{"compound": "K3Ta2Mo2O12", "space_group": "P4mm", "method": "r²SCAN", "maximum on-site magnetic moment [μB]": 0.09, "saturation magnetization [T]": 0.01, "unsigned degree of spin polarisation at EF [%]": 18, "E(lowest non-FM order) − E(FM) [meV per magnetic atom]": 3}
{"compound": "MgGeO2", "space_group": "C2/c", "method": "r2SCAN+U", "formation energy from the elements [eV per atom]": -2.0}
{"compound": "Ca2EuUN4", "space_group": "I4/mmm", "method": "r²SCAN", "formation energy from the elements [eV per atom]": -1.5}
{"compound": "silyl chloride", "space_group": "P2_1/c", "method": "r2SCAN+D4", "magnetic moment [μB per atom]": 0.0}